Computed values

r2SCAN+rVV10 gives Sc2In2C (R-3m) a calculated energy band gap of 0.00 eV.
PET-OMat-S (machine-learned potential) gives LiYSe2 (R3m, #160) a C11 of 84.28 GPa, a C12 of 23.53 GPa, a C13 of 11.89 GPa, a C33 of 79.20 GPa and a C44 of -18.56 GPa.